Within DFT-r2SCAN, ZnGaSbTe (Pmn21) is found to have an electronic dielectric permittivity ε_el (r2SCAN meta-GGA) of 10.84.
Within DFT-r2SCAN, Na2GeO3(010) (Cc, no. 9) (remark: perhaps lowered by a distortion) is found to have an E_surf of 0.79 J m-2.